At the r2SCAN+rVV10 level, the etch step (*O)3SiF + H2O(g) → (*O)2SiF(OH) + *OH (H2O breaking the Si-O back bond) on fluorine-covered α-cristobalite SiO2(101) at 4.9 F atoms/nm² (simulation cell of 1.63 nm²) (remark: charges from the smooth valence density) shows a Bader charge of the reacting Si atom at the transition state of 3.26 e and a Bader charge of the reacting H atom at the transition state of 0.68 e.